PdTe2 (P-3m1), r2SCAN structure
functional: PBEsol + Boltzmann transport with a constant relaxation time
remark: the same calculation in r2SCAN missed its lab check on Hall coefficients for a constant mean free path; without dispersion, so weakly bound layers or chains may lie too far apart
ordinary Hall coefficient R0 at 295 K in a weak field parallel to a (negative for electron-like carriers): -2.43 ×10⁻¹⁰ m³/C
initial slope dρ_H/dB of the ordinary Hall resistivity at 295 K for B ∥ c (negative if electron-like): -2.98 ×10⁻¹⁰ m³/C
direction-averaged ordinary low-field Hall coefficient RH at 295 K (negative for electrons): -2.61 ×10⁻¹⁰ m³/C

CH3C(ads) → CH3(ads) + C(ads) on mixed-terminated (Ni/Si) NiSi(111)
functional: harmonic transition-state theory on optB88-vdW//rev-vdW-DF2
remark: the same calculation in rev-vdW-DF2 missed its lab check on barriers; the surface itself rearranges
lg(k_rev/s⁻¹) at 300 °C, site-normalised, unit coverages: -6.9

HCOO overlayer on Rh(111), slab cell with a surface area of 1.01 nm²
functional: RPBE//rev-vdW-DF2
remark: at best metastable in rev-vdW-DF2; a forced packing, past saturation
average formation energy ΔE_form per adsorbed species at 10.9 adsorbates/nm², with gaseous H2O, CH4 and H2 as references: 3.39 eV
average formation energy ΔE_form per adsorbed species at 11.9 adsorbates/nm², with gaseous H2O, CH4 and H2 as references: 3.83 eV

electron-induced dipolar dissociation of gaseous MoF2Cl into Cl⁻ and MoF2⁺
functional: r2SCAN-D4//ωB97X-D3(BJ)
remark: not checked against measurements
0 K thermochemical limit for the reaction: 9.53 eV

unsupported 12-cation-layer (101) slab cleaved from ferroelectric o-HfO2 (Pca21), polar c axis, 36 Å² surface cell with 3 H2O adsorbed per face and 1 H⁺ moved from the P+ face to the P− face
functional: LDA on r2SCAN+rVV10 geometries
remark: not checked against measurements
surface energy per unit area (mean of both faces, relative to the crystal and free H2O at 0 K): -0.44 J/m^2
E_rel w.r.t. monoclinic P21/c bulk and H2O(g) at 0 K: -35.4 meV per cation
ΔE_bulk of the parent phase relative to the m-phase (P21/c): 48.6 meV per cation
change in total energy per cell when the adsorbate-free film takes up H2O (negative if stabilizing): -12.745 eV

amorphous In-Ga-Zn-O (In:Ga:Zn = 1:1:2), O atom (bonded to 2 Ga and 2 Zn at 1.84 to 2.27 Å), non-defective cell, melt-quench realization 3
functional: LAK on r2SCAN geometries
remark: such values missed their lab check; a learned potential made the glass
¹⁷O quadrupolar coupling constant C_Q: 5.32 MHz

gas-phase abstraction from RuCl4 by SiH3 to form RuCl3 and SiH3Cl
functional: transition-state theory with Eckart tunneling on CCSD(T)//ωB97X-D3(BJ)
remark: not checked against measurements; in ωB97M-V at 300 °C it's limited by collisions, so only an upper bound; a ground state's spin is unsure; needs a change of spin, so may be far slower; overstated, as the saddle lies below the reactants; its basis overbinds saddles with such heavy atoms, so the barrier is probably too low
log₁₀ of the high-pressure limiting rate coefficient in cm³ molecule⁻¹ s⁻¹ for the quartet channel at 100 °C: -9.4
log₁₀ of the high-pressure limiting rate coefficient in cm³ molecule⁻¹ s⁻¹ for the quartet channel at 200 °C: -9.3
log₁₀ of the high-pressure limiting rate coefficient in cm³ molecule⁻¹ s⁻¹ for the quartet channel at 300 °C: -9.3
log₁₀ of the high-pressure limiting rate coefficient in cm³ molecule⁻¹ s⁻¹ for the quartet channel at 400 °C: -9.2

methylated amorphous SiO2 (a model of SiOCH), with 2.8 Si-CH3 and 1.4 OH per nm², tricarbonyl(1,3-cyclohexadiene)ruthenium adsorbed on a full inhibitor layer of bis(dimethylamino)dimethylsilane (bound by SiMe2(NMe2)2 + H* → SiC4H12N* + C2H7N; 0.7 per nm²), 1.45 nm² cell
functional: optB88-vdW//r2SCAN+rVV10
remark: not checked against measurements; one patch of a glass that a learned potential made; the slab may have a lower form
molecular adsorption energy, E(surface + molecule) − E(surface) − E(molecule): -0.83 eV

Si (Fd-3m), H in an interstitial site at the intrinsic (111) stacking fault, +1 charge state, referenced to its preferred site in the bulk
functional: HSE06 on r2SCAN geometries (VASP)
remark: not checked against measurements
segregation energy at a site with 2 silicon neighbours, 1.6 Å from the fault centre: -0.033 eV

Cl on O's site in amorphous In-Ga-Zn oxide (In:Ga:Zn = 1:2:1), charge -1, as a chloride ion, with two electrons trapped near it, with Cl bonded to Zn at 2.33 Å, Ga at 2.48 Å
functional: r2SCAN
remark: a learned potential made the glass
harmonic wavenumber of the highest localised defect vibration (host immobilised): 250 cm-1
Bader charge on that Cl atom: -0.67 e

antipolar orthorhombic (Pbca) ZrO2, clamped to the polar phase's (111) plane at -3% biaxial strain, in its own lowest orientation
functional: r2SCAN+rVV10
remark: not checked against measurements
calculated band-gap energy: 4.40 eV

amorphous InGaZnO4 of low density (5.24 g/cm³), O atom (bonded to 1 In and 2 Zn at 1.90 to 1.99 Å), defect-free, quenched sample 4
functional: HSE06 on r2SCAN geometries
remark: such values missed their lab check; a learned potential made the glass
¹⁷O quadrupolar coupling constant C_Q: 5.21 MHz

amorphous In-Ga-Zn-O (In:Ga:Zn = 2:1:2), In atom (bonded to 6 O; to 5 O without the defect; 2.89 Å from the defect) at an O vacancy (charge +2; the missing O was bonded to 3 In; nearest metals In at 2.2 Å, In at 2.9 Å, In at 3.0 Å, Zn at 3.1 Å and Ga at 3.6 Å)
functional: LAK on r2SCAN geometries
remark: such values missed their lab check, which had only other elements; a learned potential made the glass
¹¹⁵In quadrupolar coupling constant C_Q: -349 MHz

gas-phase reaction Co(acac)3 + NH3 → Co(NH2)(acac)2 + Hacac, acac: acetylacetonato
functional: PBE0-D3(BJ)
modulus of the imaginary harmonic frequency of the transition structure: 302 cm-1
RTS(N-H) for bond breaking: 1.652 Å
RTS(Co-O) for bond breaking: 2.018 Å
d(O-H) of the forming bond in the transition state: 1.045 Å
d(Co-N) of the forming bond in the transition state: 1.870 Å

a 6-atom Au cluster on a free monolayer of MoS2, with one top S in 16 missing, unreacted with the surface
functional: PBEsol
remark: the same calculation in r2SCAN+rVV10 missed its lab check; only one of the forms has an atom in the vacancy; the flat form isn't level
energy of the heaped or upright form less the flat-lying form: -1.50 eV

HCl adsorbed on hydroxylated wurtzite ZnO(10-10), with 3.0 terminal OH, 3.0 bridging OH and 3.0 H2O per nm², coverage 0.75 per nm², intact
functional: RPBE-D3//r2SCAN+rVV10
remark: not checked against measurements; at best metastable, as a reacted form is lower in r2SCAN+rVV10
energy of adsorption, negative when adsorption is favorable: -0.45 eV

amorphous In-Ga-Zn-O (In:Ga:Zn = 5:1:3), O atom (of those within 4 Å) whose 1s level changes most at an O vacancy (charge +2)
functional: LAK ΔSCF on r2SCAN geometries
remark: not checked against measurements; a learned potential made the glass; without the cell's charged background, about 0.2 eV higher per unit of positive charge; some sites aren't minima in HSE06; some sites include a lasting rearrangement of the glass
O 1s XPS binding-energy shift from the element's mean in the defect-free film (16-site average): 0.24 eV
lowest O 1s core-level shift among 16 sites, relative to the mean O 1s binding energy of the defect-free film: -0.48 eV
O 1s core-level shift (CLS) from the mean O 1s BE of the defect-free film, maximum across 16 sites: 1.07 eV
O 1s core-level binding energy shift relative to the O average in the defect-free film, averaged over the 3 sites bonded to 2 In and 2 Zn: 0.11 eV
O 1s core-level binding energy shift relative to the O average in the defect-free film, averaged over the 4 sites bonded to 3 In and 1 Zn: 0.45 eV

zinc-blende GeSi, rhenium on the germanium site, ordered model, q = -1, n_def = 1×10²⁰ cm⁻³, T = 300 K, BTE-RTA without phonon-carrier scattering
functional: PBEsol (partly with r2SCAN force constants) + T-matrix and Boltzmann transport
remark: the same calculation in r2SCAN missed its lab check on dopants that give free carriers; the real, disordered material conducts heat much less well
cut-off frequency below which phonon modes account for 50% of the lattice heat conduction: 1.3 THz
Λph at 50% cumulative κph: 570 nm

initially bare Cu(111), after adsorbing 1.5 H per nm², removal of one surface atom as CuH(g), 0.66 nm² cell
functional: RPBE//r2SCAN+rVV10
remark: not checked against measurements; an upper bound
E_removal (easiest site found, any ligands from the surface): 3.29 eV

the gas-phase reaction Ru(C6H6) + Si(OH)4 → RuH(OSi(OH)3)(C6H6), second reactant: a molecular model of a silanol, in a model with no Si-H; surface modeled: silica
functional: PBE0-D3(BJ)//ωB97X-D3(BJ) (ωB97X-V for some structures)
remark: not checked against measurements; another of the model's groups binds in the highest saddle, which may lie too low
enthalpy of activation at 298 K (triplet pathway, from separated reactants): 21.4 kJ/mol

InN (P63mc), I1 stacking fault on (0001), under 3% tensile strain along the plane's normal, counting the work against that constant stress, repeated every 50 Å
functional: TASK on r2SCAN geometries
remark: not checked against measurements
calculated BGN: 0.023 eV
valence band maximum relative to that of the perfect crystal: 0.011 eV
conduction-band-edge shift with respect to the defect-free crystal, ΔE_CBM: -0.012 eV

NH2/NH-terminated β-Si3N4(0001) (6.0 NH2 nm⁻², 6.0 NH nm⁻²), band of the symmetric N-H stretch of weakly hydrogen-bonded NH2 bonded to Si (3 modes per cell) at the reacting site after the step N-H* + SiMe3(NMe2) → N-SiMe2(NMe2)* + CH4, 1.5 nm² per periodic cell
functional: PBEsol
remark: not checked against measurements; the product may have lower forms; rough, from few k-points
infrared intensity per cell, sum of the two in-plane polarizations: 490 km/mol

amorphous In-Ga-O with In:Ga = 1:2, In atom (bonded to 5 O; to 6 O without the defect; 3.66 Å from the defect) at interstitial H (charge +1; as a hydroxyl; nearest metals Ga at 2.5 Å, In at 2.6 Å, In at 2.6 Å, In at 2.9 Å and In at 2.9 Å)
functional: r2SCAN
remark: such values missed their lab check, which had only other elements; a learned potential made the glass; includes a lasting rearrangement of the glass
¹¹⁵In quadrupolar coupling constant C_Q: -383 MHz
asymmetry ηQ of the quadrupole coupling tensor: 0.51

bare Ta(110), surface Ta atom (bonded to 10 Ta, and to C and O of the adsorbate; 0.1 Å above the adsorbate-free surface's top heavy atom; one of 4 alike) beside the adsorbed product of the step Ru(dmbd)(CO)3 → Ru(dmbd)(CO)2* + CO* (dmbd = 2,3-dimethylbutadiene), coverage 0.81 per nm²
functional: PBEsol ΔSCF on r2SCAN+rVV10 geometries
remark: its lab check passed, but had no case like this; the product may have lower forms
Fermi-referenced Ta 4f7/2 XPS binding energy calibrated to a single measured peak: 22.20 eV
Ta 4f7/2 binding energy shift relative to the substrate peak: 0.64 eV